Simulation summary

[DFT (PBEsol)] Si in hcp Ru at the symmetric tilt grain boundary with boundary plane (10-12) and rotation axis [1-210], one solute atom per 0.69 nm² (remark: only its sign in r2SCAN was checked against measurements): Rice-Wang embrittlement energy per solute atom, signed negative for embrittlers and positive for cohesion enhancers, solute at its lowest-energy site on either fracture surface = -0.58 eV
[RPBE] Al impurity at the Σ9 (221)[1-10] symmetric tilt grain boundary in face-centered cubic Ir, one solute atom per 0.89 nm² (remark: only its sign in r2SCAN was checked against measurements): Rice-Wang embrittlement energy per solute atom, signed negative for embrittlers and positive for cohesion enhancers, solute at its lowest-energy site on either fracture surface = -0.51 eV
[DFT (PBEsol)] Al segregant at the Ti-terminated Ir(111)/TiN(111) coincidence interface, one solute atom per 1.02 nm², matched at 16:13 surface cells, rotated by 13.9°, TiN strained by 0.8% and 0.8% (remark: the same calculation in r2SCAN missed its lab check; an idealized interface, with no sites tried inside the TiN; the conductor would break within itself first): free-surface minus interface segregation energy per solute atom (Rice-Wang, negative = embrittling), with the solute on the TiN fracture surface = 1.54 eV
[RPBE] fcc Cu symmetric tilt Σ5 (310)/[001] GB with Ge solute, one solute atom per 0.81 nm² (remark: only its sign in r2SCAN was checked against measurements): Rice-Wang embrittlement energy per solute atom, signed negative for embrittlers and positive for cohesion enhancers, solute not redistributed after cleavage = -0.41 eV
[RPBE] S segregant at the N-terminated Rh(111)/TiN(111) coincidence interface, one solute atom per 1.00 nm², matched at 16:13 surface cells, rotated by 13.9°, TiN strained by -0.4% and -0.4% (remark: the same calculation in r2SCAN missed its lab check; an idealized interface, with no sites tried inside the TiN): free-surface minus interface segregation energy per solute atom (Rice-Wang, negative = embrittling), with the solute on the TiN fracture surface = 0.69 eV
[r2SCAN meta-GGA] Ti at the coincidence boundary between Mo (110) and Ru (0001), one solute atom per 1.05 nm², matched at 15:16 surface cells, rotated by 24.7°, Ru strained by 3% and 0.9% (remark: this method missed its lab check; an idealized interface, with no sites tried inside the Ru): ΔW_sep per solute atom (Rice-Wang), solute on the Ru fracture surface, negative for embrittlement = 0.17 eV, areal change in interface separation energy caused by the solute, solute left on the Ru surface = 0.03 J/m²
[r2SCAN meta-GGA] Ru at the coincidence boundary between Cu (111) and Ti (0001), one solute atom per 0.66 nm², matched at 4:3 surface cells, rotated by 30°, Ti strained by -0.6% and -0.6% (remark: this method missed its lab check; an idealized interface, with no sites tried inside the Ti; the conductor would break within itself first): ΔW_sep per solute atom (Rice-Wang), solute on the Cu fracture surface, negative for embrittlement = 1.33 eV, areal change in interface separation energy caused by the solute, solute left on the Cu surface = 0.32 J/m²
[DFT (PBEsol)] fcc Rh symmetric tilt Σ5 (210)/[001] GB with B solute, one solute atom per 0.81 nm² (remark: only its sign in r2SCAN was checked against measurements): Rice-Wang embrittlement energy per solute atom, signed negative for embrittlers and positive for cohesion enhancers, solute at its lowest-energy site on either fracture surface = 0.25 eV